1. CNa<sub>6</sub>Te [P-6m2, #187]: PET-OMat-S (machine-learned potential) (remark: without LO-TO splitting) highest phonon wavenumber at q = 0 (without LO–TO splitting) 330 1/cm
2. Ru<sub>2</sub>Co<sub>3</sub>Au<sub>3</sub> intermetallic [P4mm, #99]: MACE-MPA-0 (machine-learned potential) Hill shear modulus 52.50 GPa, modulus of elasticity (Hill average) 142.4 GPa, stiffness matrix element C11 220.3 GPa, stiffness matrix element C12 120.8 GPa, stiffness matrix element C13 149.4 GPa, stiffness matrix element C33 202.9 GPa
3. TiMoSi [P-62m]: DFT (PBEsol) density 6.455 g/cm3, average nearest-neighbour interatomic distance 2.542 Å, lattice parameter a 6.870 Å, lattice constant c 3.246 Å, mean distance between the molybdenum site and the 12 closest atoms 2.796 Å
4. ordered Zr<sub>0.5</sub>Ti<sub>0.5</sub>Cl<sub>4</sub> [P2, #3], (001)-plane biaxial strain: +0.5%: PBE+D3(BJ) (remark: doubtful) orientationally averaged effective hole mass (harmonic average) 2.013 m0
5. AsBC<sub>2</sub> [Pmm2, #25]: DFT (PBEsol) average volume per atom 9 Å³ per atom
6. 27R-CSi, under biaxial strain of +2.4% in the (0001) plane, other dimensions fixed: MACE-MPA-0 (machine-learned potential) total energy per atom referenced to zero strain 21.61 meV atom⁻¹, avg. in-plane stress (+ = tension) 13.02 GPa
7. ordered Hf<sub>0.5</sub>Zr<sub>0.25</sub>Ti<sub>0.25</sub>O<sub>2</sub> [P-42m, #111], +1.5% strain applied along the [100] axis: PBEsol0 calculated minimum vertical band gap 5.879 eV
8. cadmium zinc indium oxide CdZn<sub>2</sub>In<sub>2</sub>O<sub>6</sub> [R3m, #160]: SevenNet-l3i5 (machine-learned potential) B<sub>0</sub> 126 GPa
9. titanium tantalum aluminum carbide Ti<sub>5</sub>TaAl<sub>2</sub>C<sub>4</sub> [P3m1, #156], (0001)-plane biaxial strain: +1.2%: r2SCAN meta-GGA average volume per atom 13 Å³ per atom
10. titanium nickel silicide TiNiSi<sub>4</sub> [Amm2, #38], pressurized to 4 GPa: WC calculated VBM–CBM gap 0.0 eV
11. Zr2Co2In [P4/mbm], +3% uniaxial strain along [100], other dimensions held: SevenNet-l3i5 (machine-learned potential) total energy per atom referenced to zero strain 7.294 meV atom⁻¹, σ<sub>uniaxial</sub> (tensile > 0) 4.348 GPa
12. AlTiTaO6 [P42nm]: MACE-MPA-0+D3(BJ) (machine-learned potential) average volume per atom 10 Å³ per atom